According to B2GP-PLYP-D3(BJ)//ωB97X-D3(BJ), dissociative electron attachment to gas-phase Ru(PF3)2 forming PF3⁻ and Ru(PF3) (remark: not checked against measurements; a ground state's spin is unsure) has an Eth (thermochemical, 0 K) of 2.09 eV. According to HSE06 on r2SCAN geometries, an In atom (bonded to 6 O at 2.04 to 2.48 Å) in InGaZnO4 in a low-density amorphous state at 5.53 g/cm³ (non-defective cell, melt-quench realization 5) (remark: such values missed their lab check, which had only other elements; a learned potential made the glass) has a QCC C_Q for In-115 of 209 MHz. According to r2SCAN meta-GGA, an O atom (bonded to 1 In, 1 Ga and 2 Zn; 3.72 Å from the defect) at interstitial H (charge +1; as a hydroxyl; nearest metals Ga at 2.4 Å, Zn at 2.5 Å, Ga at 3.2 Å, In at 3.3 Å and In at 3.6 Å) in amorphous In-Ga-Zn oxide (In:Ga:Zn = 1:1:2) (remark: such values missed their lab check; a learned potential made the glass) has a ¹⁷O quadrupole coupling constant (C_Q) of -2.94 MHz and an electric field gradient asymmetry parameter of 0.81. According to HSE06 on r2SCAN+rVV10 geometries, lutetium-doped GaN, hexagonal BN-like polymorph with planarity enforced, 41.7% cation-site doping (fully relaxed Ga28Lu20N48 supercell, one special quasi-random structure) (remark: not checked against measurements) has an E − Ewz of 184.8 meV per formula unit. At the r2SCAN+rVV10 level, the band of the O-H stretch of hydrogen-bonded OH bonded to Si (the higher in wavenumber of 2 such; one mode per cell) at the reacting site before the step O-H* + SiH3(NiPr2) → O-SiH3* + HNiPr2 on amorphous SiO2 with 4.1 OH/nm² (cell area 1.5 nm²) (remark: not checked against measurements; one small patch, and a learned potential made the glass) shows an IR intensity per cell with the field normal to the surface of 0.2 km/mol. According to detailed balance with unit sticking on r2SCAN+rVV10//rev-vdW-DF2, ring fragment cyclo[CH2CH2CH2CHCH] adsorbed on the Si-terminated CoSi2(111) facet (remark: the same calculation in rev-vdW-DF2 missed its lab check on binding energies) has a lg(k_des/s⁻¹) at T = 200 °C of 7.4, a lg(k_des/s⁻¹) at T = 300 °C of 9.2 and a lg(k_des/s⁻¹) at T = 400 °C of 10.5. According to HSE06 hybrid DFT, lutetium-doped wurtzite GaN (33.3% of cation sites) (fully relaxed Ga32Lu16N48 supercell, one special quasi-random structure) (remark: this method missed its lab check) has a calculated band gap (counting any defect levels) of 3.14 eV. At the CCSD(T)//ωB97X-D3(BJ) level, the gas-phase ion-pair formation e⁻ + ZnEt(OEt) → ZnEt⁺ + OEt⁻ + e⁻ (remark: not checked against measurements) shows an Eth (thermochemical, 0 K) of 9.18 eV. At the binary-encounter-Bethe (BEB) theory on Hartree-Fock orbitals with an ωB97M-V threshold level, gaseous SiCl2(PMe3) (name: dichloro(trimethylphosphine)silicon) (remark: not checked against measurements) shows a total ionization cross section at an incident electron energy of 50 eV of 20.8 Å², a total ionization cross section at an incident electron energy of 70 eV of 21.6 Å², a total ionization cross section at an incident electron energy of 100 eV of 20.5 Å², a total ionization cross section at an incident electron energy of 200 eV of 15.7 Å², a total ionization cross section at an incident electron energy of 500 eV of 8.96 Å² and a total ionization cross section at an incident electron energy of 1000 eV of 5.36 Å². At the r2SCAN meta-GGA level, the point defect Pt_Au in fcc gold (remark: the same calculation in PBEsol missed its lab check) shows an elastic dipole P, with Pij = P δij (positive for expansion of the host) of -2.5 eV. At the rev-vdW-DF2 level, cyclo[CH(Si)CHCHCHCH] adsorbed on Mo/Si-terminated tetragonal MoSi2(110) shows a shortest Si(adsorbate)–Si(surface) bond length of 2.28 angstrom, a shortest interfacial Si–Mo bond, adsorbate Si to surface Mo of 2.65 angstrom, a shortest interfacial C–Mo bond, adsorbate C to surface Mo of 2.65 angstrom, a Si–C bond distance in the adsorbate of 1.94 angstrom and a longest C–C bond in the adsorbed species of 1.50 angstrom. At the ωB97M-V/SMD//B3LYP-D4 level, the splitting of the germanium model compound GeH(OH)2-GeH3 at the Ge-Ge bond by the OH⁻ anion in water (3 extra explicit H2O, [etchant] = 1 M, associative pathway) (remark: this method missed its lab check) shows a relative Gibbs energy of the post-reaction complex (25 °C, separated reactants as zero) of -2.7 kJ mol⁻¹. According to r2SCAN+rVV10//rev-vdW-DF2, the reaction IrO(Cp)* → Ir(Cp)* + O* on Ir(111) (remark: this method puts whole depositions too far uphill) has a ΔE_rxn (species adsorbed separately) of -0.24 eV. At the ωB97M-V/SMD//B3LYP-D4 with 12 explicit outer waters level, the aqueous [CoF3(H2O)3]⁻ ion (quartet state, octahedral geometry) shows a net IAO charge on the outer-sphere waters of -0.26 e. At the r2SCAN ΔSCF on r2SCAN+rVV10 geometries level, a surface Ti atom (bonded to 5 N, and to 2 C of the adsorbate; 0.1 Å below the adsorbate-free surface's top heavy atom) beside intact adsorbed benzaldehyde on bare TiN(100) (coverage 0.86 per nm²) (remark: its lab check passed, but had no case like this) shows a Ti 2p3/2 chemical shift referenced to the substrate's own Ti 2p3/2 line of 0.19 eV, an initial-state part of BE(Ti 2p3/2) − BE(substrate Ti 2p3/2) of 0.25 eV and a relaxation contribution to the Ti 2p3/2 chemical shift with respect to the substrate peak of -0.06 eV. At the HSE06-D3(BJ)//r2SCAN+rVV10 level, the reaction [C2H3O2]* + Mo(NtBu)2(NMe2)2 → NMe2* + [C2H3O2]Mo(NtBu)2(NMe2) (Mo(NtBu)2(NMe2)2 = bis(tert-butylimido)bis(dimethylamido)molybdenum) at a full inhibitor layer of acetic acid (bound by AcOH + NH2* → C2H3O2* + NH3; 4.3 per nm²), less one molecule per cell, on a-Si3N4 with 4.3 NH2/nm² and 4.3 NH/nm² (1.16 nm² supercell) (remark: not checked against measurements; its edge-sharing tetrahedra may be unusually reactive; one patch of a glass that a learned potential made; the slab has a lower form) shows an E(adsorbed products) − E(separated reactants) of -1.07 eV and a ΔE_rxn (separated reactants → separated products) of -0.25 eV.